r²SCAN+U run on Rb4U3NpO12 (space group I4/mmm) finished: formation energy = -3.13 eV per atom
r²SCAN run on Tl2ScInF6 (space group R-3) finished: formation energy = -2.82 eV per atom
r²SCAN+U run on iron phosphate (FePO4) (space group Pc) finished: formation energy = -2.16 eV per atom [experimental value: FePO4 (phase not stated): formation enthalpy = -1297 kJ/mol]
r²SCAN run on HfTaMn (space group I4mm) finished: formation energy = 0.01 eV per atom
r²SCAN+rVV10 run on LaBi2Sb (space group P4/mmm) finished: formation energy = -0.66 eV per atom
r²SCAN+rVV10 run on MnInGaS4 (space group R3m) finished: formation energy = -0.82 eV per atom
r²SCAN run on Pd2AuIn (space group P4/mmm) finished: formation energy = -0.48 eV per atom
r²SCAN run on BaCaZn10 (space group Pmmm) finished: formation energy = -0.21 eV per atom
r²SCAN run on La3Mg2Sn (space group Cmmm) finished: formation energy = -0.39 eV per atom
r²SCAN run on La2Ni4RhSi3 (space group P-4m2) finished: formation energy = -0.65 eV per atom
r²SCAN run on Y2Pd4GaSn3 (space group P-4m2) finished: formation energy = -0.76 eV per atom
r²SCAN+rVV10 run on C6H4N2O2S3 (space group P21/c) finished: formation energy = -0.06 eV per atom
r²SCAN run on Sc6Co2As (space group Immm) finished: formation energy = -0.42 eV per atom
r²SCAN+U+rVV10 run on MnGa2Br4Cl4 (space group C2/m) finished: formation energy = -1.20 eV per atom
r²SCAN run on RaAc2F8 (space group C2/m) finished: formation energy = -4.39 eV per atom
r²SCAN+rVV10 run on BiCdCl (space group Cm) finished: formation energy = -0.63 eV per atom